First-principles data

1. lithium zirconium selenide (LiZrSe2) in P-3m1: PBEsol ρλ perpendicular to the c-axis 12.38 10⁻¹⁶ Ω m², c-axis resistivity–mean free path product 42.42 10⁻¹⁶ Ω m²
2. ZrZnCu intermetallic in P-6m2, at the lattice parameters of ZrAuCu: PBEsol ρλ perpendicular to the c-axis 26.11 10⁻¹⁶ Ω m², c-axis resistivity–mean free path product 5.666 10⁻¹⁶ Ω m²
3. Pt in Fm-3m, +3% uniaxial strain along [111]: AM05 ρλ perpendicular to the c-axis 3.393 10⁻¹⁶ Ω m², c-axis resistivity–mean free path product 3.893 10⁻¹⁶ Ω m², elastic strain energy 8.845 meV atom⁻¹, uniaxial stress (+ tensile, − compressive) 6.598 GPa
4. MoCu2Ag in P4/mmm: r2SCAN ρλ perpendicular to the c-axis 7.666 10⁻¹⁶ Ω m², c-axis resistivity–mean free path product 18.99 10⁻¹⁶ Ω m²
5. MgYPt2 intermetallic in P4/mmm: PBEsol ρλ perpendicular to the c-axis 12.59 10⁻¹⁶ Ω m², c-axis resistivity–mean free path product 25.99 10⁻¹⁶ Ω m², Poisson's ratio (Hill) 0.350, polycrystalline longitudinal sound velocity 3.981 km s⁻¹, S-wave velocity of the polycrystalline material 1.910 km s⁻¹, Debye temperature derived from elastic moduli 243.3 K
6. Ru2Rh intermetallic in I4/mmm: SOGGA ρλ perpendicular to the c-axis 4.003 10⁻¹⁶ Ω m², c-axis resistivity–mean free path product 6.741 10⁻¹⁶ Ω m²
7. BaYPt2 in P4/mmm, on the lattice of CaYPt2: r2SCAN ρλ perpendicular to the c-axis 11.87 10⁻¹⁶ Ω m², c-axis resistivity–mean free path product 24.88 10⁻¹⁶ Ω m²
8. titanium tantalum germanide (Ti3TaGe2) in P-3m1: PBEsol ρλ perpendicular to the c-axis 26.02 10⁻¹⁶ Ω m², c-axis resistivity–mean free path product 9.858 10⁻¹⁶ Ω m², Poisson's ratio (Hill) 0.307, polycrystalline longitudinal sound velocity 5.451 km s⁻¹, S-wave velocity of the polycrystalline material 2.877 km s⁻¹, Debye temperature derived from elastic moduli 384.2 K
9. TaAgPtPd intermetallic in I-4m2, at the lattice parameters of TaRhPtPd: PBEsol ρλ perpendicular to the c-axis 8.986 10⁻¹⁶ Ω m², c-axis resistivity–mean free path product 20.30 10⁻¹⁶ Ω m²
10. Ni2CuAl intermetallic in I4/mmm: r2SCAN+rVV10 ρλ perpendicular to the c-axis 14.20 10⁻¹⁶ Ω m², c-axis resistivity–mean free path product 5.995 10⁻¹⁶ Ω m², structural energy difference relative to the P4/mmm form 7.60 meV atom⁻¹
11. yttrium copper arsenide (YCuAs) in P-6m2: PBEsol ρλ perpendicular to the c-axis 14.90 10⁻¹⁶ Ω m², c-axis resistivity–mean free path product 14.18 10⁻¹⁶ Ω m²
12. ZrTiCN in R3m: r2SCAN ρλ perpendicular to the c-axis 10.06 10⁻¹⁶ Ω m², c-axis resistivity–mean free path product 9.502 10⁻¹⁶ Ω m²
13. TiWNi2Zn2 in P-3m1: PBEsol ρλ perpendicular to the c-axis 20.49 10⁻¹⁶ Ω m², c-axis resistivity–mean free path product 9.981 10⁻¹⁶ Ω m², Poisson's ratio (Hill) 0.306, polycrystalline longitudinal sound velocity 5.404 km s⁻¹, S-wave velocity of the polycrystalline material 2.857 km s⁻¹, Debye temperature derived from elastic moduli 406.5 K
14. ZrTiZn intermetallic in I4mm: r2SCAN ρλ perpendicular to the c-axis 10.30 10⁻¹⁶ Ω m², c-axis resistivity–mean free path product 17.30 10⁻¹⁶ Ω m²
15. hcp silver in P63/mmc: r2SCAN ρλ perpendicular to the c-axis 8.322 10⁻¹⁶ Ω m², c-axis resistivity–mean free path product 8.784 10⁻¹⁶ Ω m²
16. rock-salt hafnium nitride, uniaxial [111] strain of +1.6%, laterally clamped: r2SCAN+SOC ρλ perpendicular to the c-axis 6.864 10⁻¹⁶ Ω m², c-axis resistivity–mean free path product 6.858 10⁻¹⁶ Ω m², elastic strain energy 3.930 meV atom⁻¹, uniaxial stress (+ tensile, − compressive) 6.794 GPa
17. indium in I4/mmm: PBEsol ρλ perpendicular to the c-axis 7.250 10⁻¹⁶ Ω m², c-axis resistivity–mean free path product 7.079 10⁻¹⁶ Ω m²
18. LaSc2N in R-3m, on the lattice of YSc2N: PBEsol ρλ perpendicular to the c-axis 8.249 10⁻¹⁶ Ω m², c-axis resistivity–mean free path product 17.41 10⁻¹⁶ Ω m²
19. vanadium tungsten nitride (VW2N3) in R32: PBEsol ρλ perpendicular to the c-axis 7.202 10⁻¹⁶ Ω m², c-axis resistivity–mean free path product 5.982 10⁻¹⁶ Ω m², Poisson's ratio (Hill) 0.251, polycrystalline longitudinal sound velocity 7.274 km s⁻¹, S-wave velocity of the polycrystalline material 4.195 km s⁻¹, Debye temperature derived from elastic moduli 654.5 K
20. MgScPt intermetallic in I4mm, at the lattice parameters of MgScNi: r2SCAN ρλ perpendicular to the c-axis 12.18 10⁻¹⁶ Ω m², c-axis resistivity–mean free path product 9.100 10⁻¹⁶ Ω m²
21. Ti2NbSn intermetallic in P4/mmm: r2SCAN ρλ perpendicular to the c-axis 13.44 10⁻¹⁶ Ω m², c-axis resistivity–mean free path product 13.85 10⁻¹⁶ Ω m²
22. Nb2GaC in R3m: PBEsol ρλ perpendicular to the c-axis 9.849 10⁻¹⁶ Ω m², c-axis resistivity–mean free path product 41.52 10⁻¹⁶ Ω m²
23. TaPt intermetallic in P4/nmm: r2SCAN ρλ perpendicular to the c-axis 10.37 10⁻¹⁶ Ω m², c-axis resistivity–mean free path product 19.38 10⁻¹⁶ Ω m², structural energy difference relative to the P4/mmm form 12.62 meV atom⁻¹
24. VCuAl intermetallic in P4/nmm: PBEsol ρλ perpendicular to the c-axis 8.079 10⁻¹⁶ Ω m², c-axis resistivity–mean free path product 52.34 10⁻¹⁶ Ω m², Poisson's ratio (Hill) 0.274, polycrystalline longitudinal sound velocity 6.580 km s⁻¹, S-wave velocity of the polycrystalline material 3.669 km s⁻¹, Debye temperature derived from elastic moduli 516.4 K